Calculated properties

formula	symmetry	functional	remark	largest atomic moment [μB]	magnetisation [T]	size of the spin polarisation at Fermi level [%]	lead of parallel spins over the best other order [meV per magnetic atom]
YNi₂C₂	No. 6	DFT-r2SCAN	the magnetic order is undecided	0.99	0.06	16	0.0
Sc₆Ir₂B	No. 123	DFT-r2SCAN	the magnetic order is undecided	0.74	0.12	39	0.0
Mn₂Au₂O₅	No. 13	r2SCAN+U	the magnetic order is undecided	2.88	0.00	0.00	-2
FeCoGe₂	No. 160	DFT-r2SCAN	the magnetic order is undecided	3.03	0.74	22	0.0